According to r2SCAN meta-GGA, monoclinic Al2RuO5 [C2/c, No. 15] has a volume of 9.2 Å³ per atom. According to r2SCAN meta-GGA, triclinic ScW2Ge [P-1, No. 2] has a density of 11.63 g/cm³, an energy above competing phases of 64 meV/atom, a cohesive energy of 6.34 eV/atom and a states at Fermi level of 0.43 per eV per atom. According to r2SCAN meta-GGA, the (001) surface of orthorhombic dilithium hydroxide chloride (Li2(OH)Cl) [Pnma, No. 62] has a surface energy of 0.33 J/m². At the r2SCAN meta-GGA level, rhombohedral BaCdInBi2 [R-3m, No. 166] shows a density of 7.11 g/cm³, an energy above competing phases of 5 meV/atom, a cohesive energy of 2.56 eV/atom and a states at Fermi level of 0.03 per eV per atom. According to HSE06 hybrid DFT, La2Tc3O9 [Pmma] has a net magnetic moment of 0.00 μB per atom. At the r2SCAN meta-GGA level, orthorhombic BaCuGaP2 [Cccm, No. 66] shows a net magnetic moment of 0.00 μB per atom. At the r2SCAN meta-GGA level, ilmenite-type calcium metaplumbate shows a shear modulus of 48 GPa and a Young's modulus of 127 GPa. At the r2SCAN+rVV10 level, triclinic Ag2ScCl7 [P-1, No. 2] shows a volume of 24.3 Å³ per atom. According to r2SCAN meta-GGA, rhombohedral GdCuO2 [R-3m, No. 166] has a bulk modulus of 123 GPa. At the r2SCAN meta-GGA level, TaRuAs [Pnma] shows a density of 13.03 g/cm³, an energy above competing phases of 84 meV/atom, a cohesive energy of 6.15 eV/atom and a states at Fermi level of 0.22 per eV per atom. At the r2SCAN+rVV10 level, trigonal Cu2Mo2Te5 [P3, No. 143] shows a density of 7.45 g/cm³, an energy above competing phases of 40 meV/atom, a cohesive energy of 3.83 eV/atom and a states at Fermi level of 0.13 per eV per atom. At the r2SCAN meta-GGA level, phase II anhydrous sodium sulfate shows a formation energy of -1.96 eV per atom. In experiments on Na2SO4 (Fddd), the formation enthalpy is -1380 kJ/mol, or -2.043 eV/atom (298.15 K).